DFT results

At the DD-RSH-CAM level, a bromine antisite on the oxygen site in monoclinic Rb₂(OH)Br (No. 11) shows an ε(0/1+) − Ev of 5.23 eV, an Ec − ε(0/1+) of 2.41 eV, an ε(1-/0) − Ev of 5.58 eV and an Ec − ε(1-/0) of 2.06 eV.
At the DD-RSH-CAM level, a niobium substitutional on aluminum in α-alumina shows an ε(2-/1-) − Ev of 9.47 eV and an Ec − ε(2-/1-) of 0.58 eV.